{"compound": "bare W(110)", "system": "MoOF4 adsorbed on a full inhibitor layer of aniline (bound by aniline → C6H6N* + ½ H2; 2.7 per nm²), less one molecule per cell,, 1.48 nm² cell", "method": "optB88-vdW//r²SCAN+rVV10", "remark": "not checked against measurements", "E_ads of the molecule (negative = bound) [eV]": -3.98}
{"compound": "bare TiN(100) surface", "system": "dicarbonyl(cyclopentadienyl)(ethyl)ruthenium adsorbed on a full inhibitor layer of acetylacetone (enol) (bound by Hacac → C5H7O2* + ½ H2; 3.4 per nm²), less one molecule per cell,, A = 1.78 nm² per cell", "method": "r²SCAN+rVV10", "remark": "not checked against measurements; its electronic state is in doubt", "E_ads of the molecule (negative = bound) [eV]": -0.50}
{"compound": "Mo(110)-(2×1)-O (0.5 ML, threefold hollow sites)", "system": "MoO2Cl2 adsorbed on a full inhibitor layer of (dimethylamino)trimethylsilane (bound by SiMe3(NMe2) → SiC3H9* + C2H6N*; 1.1 per nm²), less one molecule per cell,, A = 1.82 nm² per cell", "method": "optB88-vdW//r²SCAN+rVV10", "remark": "not checked against measurements", "E_ads of the molecule (negative = bound) [eV]": -2.35}
{"compound": "Cu(111) (clean surface)", "system": "HfI4 adsorbed on a full inhibitor layer of butylphosphonic acid (bound by BuPO3H2 → PC4H10O3* + ½ H2; 5.4 per nm²), less one molecule per cell,, A = 1.48 nm² per cell", "method": "r²SCAN+rVV10", "remark": "not checked against measurements; the reference layer relaxed to a lower form", "E_ads of the molecule (negative = bound) [eV]": -0.40}
{"compound": "hydroxylated (0001) surface of wurtzite ZnO with 5.6 bridging OH groups per nm²", "system": "tetrakis(dimethylamido)hafnium adsorbed on a full inhibitor layer of (dimethylamino)trimethylsilane (bound by SiMe3(NMe2) + H* → SiC3H9* + C2H7N; 2.8 per nm²), less one molecule per cell,, A = 1.44 nm² per cell", "method": "rev-vdW-DF2//r²SCAN+rVV10", "remark": "not checked against measurements; includes a rearrangement of the surface; the polar slab has an unscreened field", "E_ads of the molecule (negative = bound) [eV]": -1.27}
{"compound": "disordered RuO2 on Ru(0001) with an OH density of 3.8 nm⁻² (ruthenium native-oxide model)", "system": "MoCl5 adsorbed on a full inhibitor layer of butanethiol (bound by BuSH + OH* → C4H9S* + H2O; 3.8 per nm²), less one molecule per cell,, A = 1.57 nm² per cell", "method": "optB88-vdW//r²SCAN+rVV10", "remark": "not checked against measurements; it binds more strongly between the inhibitors; its electronic state is in doubt; one patch of a glass that a learned potential made; the adsorbed precursor is ionized, so this holds only at about one per cell; the reference layer relaxed to a lower form", "E_ads of the molecule (negative = bound) [eV]": -1.23}
{"compound": "non-crystalline HfO2 with an areal fluorine density of 6.7 atoms nm⁻²", "system": "tricarbonyl(trimethylenemethane)ruthenium adsorbed on a full inhibitor layer of aniline (bound by aniline → aniline*; 3.3 per nm²), A = 1.19 nm² per cell", "method": "r²SCAN+rVV10", "remark": "not checked against measurements; one patch of a glass that a learned potential made; the slab has a lower form", "E_ads of the molecule (negative = bound) [eV]": -0.61}
{"compound": "Ru(0001) (clean surface)", "system": "tricarbonyl(trimethylenemethane)ruthenium adsorbed on a full inhibitor layer of 1,3-diisopropylimidazol-2-ylidene (bound by IiPr → C9H15N2* + ½ H2; 1.9 per nm²), less one molecule per cell,, A = 1.57 nm² per cell", "method": "rev-vdW-DF2//r²SCAN+rVV10", "remark": "not checked against measurements", "E_ads of the molecule (negative = bound) [eV]": -3.35}
{"compound": "amorphous SiO2 surface with an OH density of 4.1 nm⁻²", "system": "(cyclopentadienyl)tris(dimethylamido)hafnium adsorbed on a full inhibitor layer of (dimethylamino)dimethyl(octyl)silane (bound by SiMe2(nOct)(NMe2) + H* → SiC10H23* + C2H7N; 2.8 per nm²), A = 1.45 nm² per cell", "method": "ωB97M-V//r²SCAN+rVV10", "remark": "not checked against measurements; one patch of a glass that a learned potential made; the slab has a lower form", "E_ads of the molecule (negative = bound) [eV]": -1.24}
{"compound": "non-crystalline Al2O3 with an areal fluorine density of 7.2 atoms nm⁻²", "system": "tetrakis(ethylmethylamido)hafnium adsorbed, A = 2.22 nm² per cell", "method": "optB88-vdW//r²SCAN+rVV10", "remark": "not checked against measurements; includes a rearrangement of the surface; one patch of a glass that a learned potential made; the slab has a lower form", "E_ads of the molecule (negative = bound) [eV]": -3.14}
{"compound": "Co native oxide surface model: wurtzite CoO(0001), 5.7 OH/nm², all bridging", "system": "tricarbonyl(cycloheptatriene)molybdenum adsorbed, A = 1.40 nm² per cell", "method": "r²SCAN+rVV10", "remark": "not checked against measurements; includes a rearrangement of the surface; the adsorbed molecule has a nearly broken bond", "E_ads of the molecule (negative = bound) [eV]": -1.33}
{"compound": "hydroxylated monoclinic ZrO2(-111), with 4.5 bridging OH per nm², carrying the product of O-H* + MoOCl4 → O-MoOCl3* + HCl", "system": "H2 adsorbed, 1.33 nm² cell", "method": "r²SCAN+rVV10", "remark": "not checked against measurements", "E_ads of the molecule (negative = bound) [eV]": -0.19}
{"compound": "amorphous Si3N4 with 4.3 NH2 and 4.3 NH per nm², carrying the product of RuCpEt(CO)2 → RuC9H10O2* (with new covalent bonds)", "system": "H2 adsorbed, A = 1.16 nm² per cell", "method": "HSE06-D3(BJ)//r²SCAN+rVV10", "remark": "not checked against measurements; one patch of a glass that a learned potential made; the reference surface relaxed to a lower form; the slab has a lower form", "E_ads of the molecule (negative = bound) [eV]": -0.11}